First-principles data

1. substitutional Cu at a top-layer Al site of the Al/Co-terminated CoAl(110) surface: r2SCAN+rVV10 on rescaled rev-vdW-DF2 geometries (remark: the same calculation in rev-vdW-DF2 missed its lab check on pure metals; the slab may have a lower magnetic state) Cu-for-Al substitution energy vs. solid copper and aluminum 1.93 eV, segregation energy ΔE_seg referenced to a like site 4.1 Å beneath the surface (negative values favour this site) -0.06 eV
2. one Mo atom in Cu(110) (substitutional site, top surface layer): BEEF-vdW on rescaled rev-vdW-DF2 geometries (remark: the same calculation in rev-vdW-DF2 missed its lab check on pure metals; magnetic, but relaxed without spin) Mo-for-Cu substitution energy vs. solid molybdenum and copper 2.82 eV, segregation energy ΔE_seg referenced to a like site 3.7 Å beneath the surface (negative values favour this site) 1.06 eV
3. stepped Mo(321) with one Mo atom at a depth of 0.7 Å replaced by W: rev-vdW-DF2 (remark: this method missed its lab check on pure metals) W-for-Mo substitution energy vs. solid tungsten and molybdenum 0.16 eV, segregation energy ΔE_seg referenced to a like site 4.0 Å beneath the surface (negative values favour this site) 0.15 eV
4. Ti in place of one Si atom in the top plane of the Co/Si-terminated CoSi(100) surface: RPBE on rescaled rev-vdW-DF2 geometries (remark: the same calculation in rev-vdW-DF2 missed its lab check on pure metals; the clean slab may be magnetic) Ti-for-Si substitution energy vs. solid titanium and silicon 0.20 eV
5. Hf in place of one Ir atom 1.8 Å below the Ir(100) surface: r2SCAN+rVV10 on rescaled rev-vdW-DF2 geometries (remark: the same calculation in rev-vdW-DF2 missed its lab check on pure metals; the real surface reconstructs, unlike this one) Hf-for-Ir substitution energy vs. solid hafnium and iridium -2.92 eV, segregation energy ΔE_seg referenced to a like site 3.8 Å beneath the surface (negative values favour this site) -0.49 eV
6. Ni-doped ferromagnetic Co(0001) (one Co site substituted, 1.9 Å below the surface): BEEF-vdW on rescaled rev-vdW-DF2 geometries (remark: the same calculation in rev-vdW-DF2 missed its lab check on pure metals) substitution energy (Ni taken from ferromagnetic solid Ni, Co returned to ferromagnetic solid Co) 0.03 eV, segregation energy ΔE_seg referenced to a like site 4.0 Å beneath the surface (negative values favour this site) 0.06 eV
7. Ti substituting for one W atom at a depth of 3.1 Å in Si-terminated tetragonal WSi2(112): BEEF-vdW on rescaled rev-vdW-DF2 geometries (remark: the same calculation in rev-vdW-DF2 missed its lab check on pure metals) Ti-for-W substitution energy vs. solid titanium and tungsten -0.28 eV, segregation energy ΔE_seg referenced to a like site 5.1 Å beneath the surface (negative values favour this site) 0.00 eV
8. Cl_Si in TiSi2(111) (C54 phase, Si termination, depth 3.1 Å), axis convention a < b < c: BEEF-vdW on rescaled rev-vdW-DF2 geometries (remark: the same calculation in rev-vdW-DF2 missed its lab check on pure metals; the clean surface is partly reconstructed) Cl-for-Si substitutional energy with μ(Cl) = E(HCl, gas) − ½E(H2, gas) and μ(Si) = E(solid Si) per atom 2.34 eV, segregation energy ΔE_seg referenced to a like site 4.4 Å beneath the surface (negative values favour this site) -0.05 eV
9. Si-terminated tetragonal MoSi2(112) surface with one Si atom at 4.4 Å depth replaced by Zr: r2SCAN+rVV10 on rescaled rev-vdW-DF2 geometries (remark: the same calculation in rev-vdW-DF2 missed its lab check on pure metals) Zr-for-Si substitution energy vs. solid zirconium and silicon 1.37 eV
10. substitutional Ge on the Si site 0.6 Å below the Ni-terminated δ-Ni2Si(100) surface, lattice constants ordered b < a < c: r2SCAN+rVV10 on rescaled rev-vdW-DF2 geometries (remark: the same calculation in rev-vdW-DF2 missed its lab check on pure metals; the clean slab may be magnetic) Ge-for-Si substitution energy vs. solid germanium and silicon 0.24 eV
11. single B-for-Si substitution in the terminating Si plane of ZrSi2(021), axes c < a < b: BEEF-vdW on rescaled rev-vdW-DF2 geometries (remark: the same calculation in rev-vdW-DF2 missed its lab check on pure metals) energy change on replacing one silicon atom with boron drawn from gaseous BH3 less 3/2 H2, the removed atom going to solid silicon 0.30 eV, segregation energy ΔE_seg referenced to a like site 5.6 Å beneath the surface (negative values favour this site) 0.63 eV
12. Cu in place of one Si atom 4.2 Å below the Ru/Si-terminated CsCl-type RuSi(110) surface: RPBE on rescaled rev-vdW-DF2 geometries (remark: the same calculation in rev-vdW-DF2 missed its lab check on pure metals) Cu-for-Si substitution energy vs. solid copper and silicon 1.39 eV
13. F in place of one Ta atom 4.2 Å below the Si-terminated TaSi2(10-12) surface, F relaxes off the site: r2SCAN+rVV10 on rescaled rev-vdW-DF2 geometries (remark: the same calculation in rev-vdW-DF2 missed its lab check on pure metals) F-for-Ta substitutional energy with μ(F) = E(HF, gas) − ½E(H2, gas) and μ(Ta) = E(solid Ta) per atom 4.53 eV
14. Zr on Ta's site in amorphous Ru50Ta50, mean over sites: PBEsol on r2SCAN geometries (remark: not checked against measurements; a learned potential made the glass; only 2 sites gave a value) E_sub with μ_Zr and μ_Ta set to the bulk elements -0.22 eV
15. substitutional Ni at a site 2.1 Å below the Ru(0001) surface: r2SCAN+rVV10 on rescaled rev-vdW-DF2 geometries (remark: the same calculation in rev-vdW-DF2 missed its lab check on pure metals) energy change on replacing one Ru with Ni (solid Ru and ferromagnetic solid Ni reservoirs) 0.56 eV, segregation energy ΔE_seg referenced to a like site 4.2 Å beneath the surface (negative values favour this site) 0.15 eV
16. one bromine atom incorporated on the iridium sublattice of IrSi at 3.5 Å below the silicon-terminated (011) face, lattice constants ordered b < a < c: BEEF-vdW on rescaled rev-vdW-DF2 geometries (remark: the same calculation in rev-vdW-DF2 missed its lab check on pure metals; a whole plane shifted sideways, so it may depend on the slab's size; metastable, as a structure with a displaced host atom lies lower) Br-for-Ir substitutional energy with μ(Br) = E(HBr, gas) − ½E(H2, gas) and μ(Ir) = E(solid Ir) per atom 4.37 eV